First-principles data

formula & symmetry & theory & result \\
\hline
Ag4Sr & I4/mmm & r²SCAN & cell volume per atom 23 A^3/atom \\
IrCo2O6 & P42/mnm & r2SCAN+U shifted to the HSE06 gap & refractive index for 589 nm light polarised normal to the c axis 4.59; RI at 589 nm (along c) 4.96 \\